DFT results

H-passivated 4H-SiC(0001) with one H atom per top-layer Si, reaction Si-H* + MoO2Cl2 → Si-Cl* + MoHO2Cl, A = 0.98 nm² per cell by ωB97M-V//r²SCAN+rVV10 (remark: r2SCAN+rVV10 missed its lab check on barriers; on the hexagonally stacked one of this polytype's two terraces) → barrier height measured from the adsorbed state 1.64 eV, transition-state energy referenced to the reactants at infinite separation 1.28 eV